According to MACE-MPA-0 (machine-learned potential), orthorhombic HfTi3Si8 (space group No. 44) (shear strain of +1.5% between the [001] and [010] directions) has a strain energy E_s of 1.068 meV per atom and a τ of 1.541 GPa.

At the PBE level, scheelite CaWO4 (-3% equibiaxial strain in (001)) (remark: doubtful) shows a strain energy E_s of 13.46 meV per atom.

At the PET-MAD-S 1.6 (machine-learned potential) level, a 2D form of AsSbSTe2 (biaxial in-plane strain ε = -1.5%) shows a strain energy E_s of 3.157 meV per atom and a mean normal membrane stress (tension positive) of -1.198 N/m.

According to PET-OMat-S (machine-learned potential), monoclinic CdZn2O3 (space group No. 8) (-1% [010] uniaxial strain) has a strain energy E_s of 0.429 meV per atom and a uniaxial stress (tension positive) of -0.986 GPa.

According to MACE-MPA-0 (machine-learned potential), tetragonal Sr3Ru2SnO9 (space group No. 123) ((110)-plane biaxial strain: +2%, cell clamped out of plane) has a strain energy E_s of 11.10 meV per atom and an average in-plane stress (σ_xx + σ_yy)/2 (tensile > 0) of 6.475 GPa.

According to PBE+D3(BJ), In3GaTe2Se2 (space group P3m1) (+1.5% biaxial strain in the (0001) plane) has a strain energy E_s of 2.505 meV per atom and an average in-plane stress (σ_xx + σ_yy)/2 (tensile > 0) of 0.935 GPa.

At the LDA level, tetragonal SiGe3 (space group No. 115) (+1.2% equibiaxial strain in (001)) shows a strain energy E_s of 2.829 meV per atom and an average in-plane stress (σ_xx + σ_yy)/2 (tensile > 0) of 1.750 GPa.

At the MACE-MPA-0 (machine-learned potential) level, orthorhombic TiTa (space group No. 65) (+3% axial strain along [100] at fixed cross-section) shows a strain energy E_s of 3.934 meV per atom and a uniaxial stress (tension positive) of 2.525 GPa.

According to PBE, hexagonal La3AgSiS7 (space group No. 173) (-1% equibiaxial strain in (0001)) has a strain energy E_s of 1.556 meV per atom and an average in-plane stress (σ_xx + σ_yy)/2 (tensile > 0) of -1.012 GPa.

At the PBEsol level, orthorhombic LiTaO3 (space group No. 63) ((100)-plane biaxial strain: -3%, cell clamped out of plane) shows a strain energy E_s of 20.68 meV per atom and an average in-plane stress (σ_xx + σ_yy)/2 (tensile > 0) of -8.131 GPa.

According to SevenNet-l3i5 (machine-learned potential), a sheet of FeI2 (-1.2% biaxial strain in its plane) has a strain energy E_s of 1.656 meV per atom and a mean normal membrane stress (tension positive) of -0.470 N/m.

According to PBEsol, MgZn3O4 (space group Cm) (-1.2% biaxial strain in the (100) plane) has a strain energy E_s of 2.251 meV per atom and an average in-plane stress (σ_xx + σ_yy)/2 (tensile > 0) of -2.545 GPa.

According to MACE-MPA-0 (machine-learned potential), Ba2SrHfTi2O9 (space group Cmmm) (+2% biaxial strain in the (001) plane, other dimensions held) has a strain energy E_s of 12.17 meV per atom and an average in-plane stress (σ_xx + σ_yy)/2 (tensile > 0) of 6.857 GPa.

According to PET-OMAD-S (machine-learned potential), monoclinic Sc5InN6 (space group No. 12) (+1.6% equibiaxial strain in (001)) has a strain energy E_s of 6.944 meV per atom and an average in-plane stress (σ_xx + σ_yy)/2 (tensile > 0) of 5.914 GPa.

At the GFN1-xTB (tight binding) level, zinc-blende SiGe (-1.5% equibiaxial strain in (001)) shows a strain energy E_s of 3.884 meV per atom and an average in-plane stress (σ_xx + σ_yy)/2 (tensile > 0) of -1.822 GPa.

According to PET-OMAD-S (machine-learned potential), monoclinic Co2SSb2O (space group No. 6) ((010)-plane biaxial strain: +1.5%, cell clamped out of plane) has a strain energy E_s of 6.035 meV per atom and an average in-plane stress (σ_xx + σ_yy)/2 (tensile > 0) of 4.081 GPa.

At the PBEsol level, rhombohedral Au4InAg (space group No. 146) (-1% equibiaxial strain in (0001)) (remark: doubtful) shows a strain energy E_s of 2.510 meV per atom.

According to SevenNet-0 (machine-learned potential), monoclinic SnGe2Se3 (space group No. 8) ((001)-plane biaxial strain: +1.6%, cell clamped out of plane) has a strain energy E_s of 3.078 meV per atom and an average in-plane stress (σ_xx + σ_yy)/2 (tensile > 0) of 1.089 GPa.

According to PBE, monoclinic Hg2ZnTe3 (space group No. 5) (+1% [100] uniaxial strain) has a strain energy E_s of 0.284 meV per atom and a uniaxial stress (tension positive) of 0.288 GPa.

At the MACE-MPA-0 (machine-learned potential) level, rhombohedral Li4TaBiV2O12 (space group No. 146) (+0.8% equibiaxial strain in (0001)) shows a strain energy E_s of 0.820 meV per atom and an average in-plane stress (σ_xx + σ_yy)/2 (tensile > 0) of 1.529 GPa.

At the LDA level, a 2D form of Hf4ZrS10 (uniaxial strain ε_yy = +2%, y in-plane and ⊥ shortest lattice vector) shows a strain energy E_s of 3.489 meV per atom and a uniaxial stress (tension positive) of 1.596 N/m.

According to PET-OMAD-S (machine-learned potential), hexagonal NaLiS2 (space group No. 194) (-3% equibiaxial strain in (0001)) has a strain energy E_s of 8.275 meV per atom and an average in-plane stress (σ_xx + σ_yy)/2 (tensile > 0) of -2.419 GPa.

According to PBE, rhombohedral In3GaAs4 (space group No. 160) (+2.4% [0001] uniaxial strain) has a strain energy E_s of 4.371 meV per atom and a uniaxial stress (tension positive) of 2.061 GPa.

According to PET-OMat-S (machine-learned potential), cubic AsTe (space group No. 225) ((111)-plane biaxial strain: +1%, cell clamped out of plane) has a strain energy E_s of 1.532 meV per atom and an average in-plane stress (σ_xx + σ_yy)/2 (tensile > 0) of 1.044 GPa.

At the EAM (force field) level, tetragonal ZrAl (space group No. 123) (+1.6% axial strain along [001] at fixed cross-section) shows a strain energy E_s of 1.396 meV per atom and a uniaxial stress (tension positive) of 1.329 GPa.

At the PBE+D2 level, a 2D form of Sb2STe2 (biaxial in-plane strain ε = +0.75%) shows a strain energy E_s of 0.939 meV per atom and a mean normal membrane stress (tension positive) of 0.681 N/m.

According to MACE-MPA-0 (machine-learned potential), rhombohedral CoNiTi2O6 (space group No. 146) (+1% [0001] uniaxial strain) has a strain energy E_s of 0.685 meV per atom and a uniaxial stress (tension positive) of 2.116 GPa.

According to PBEsol, Pb2ZrSnO6 (space group Amm2) (-2.25% biaxial strain in the (100) plane, other dimensions held) (remark: doubtful) has a strain energy E_s of 17.62 meV per atom.

According to Stillinger-Weber (force field), a 2D form of MoTe2 (biaxial in-plane strain ε = +0.5%) has a strain energy E_s of 0.644 meV per atom and a mean normal membrane stress (tension positive) of 0.536 N/m.

According to GFN1-xTB (tight binding), CaF2-type CoSi2 (-1.6% equibiaxial strain in (001)) has a strain energy E_s of 3.029 meV per atom and an average in-plane stress (σ_xx + σ_yy)/2 (tensile > 0) of -2.243 GPa.

According to MACE-MPA-0 (machine-learned potential), theta-Al2O3 (+2.4% [001] uniaxial strain) has a strain energy E_s of 4.951 meV per atom and a uniaxial stress (tension positive) of 6.708 GPa.

At the PET-OMat-S+D3(BJ) (machine-learned potential) level, orthorhombic ZrHf3O8 (space group No. 21) ((010)-plane biaxial strain: +2%, cell clamped out of plane) shows a strain energy E_s of 15.53 meV per atom and an average in-plane stress (σ_xx + σ_yy)/2 (tensile > 0) of 8.363 GPa.